First-principles data

r2SCAN run on Co4Ge6Mg (space group I-42m) finished: states at the Fermi level = 0.26 per eV per atom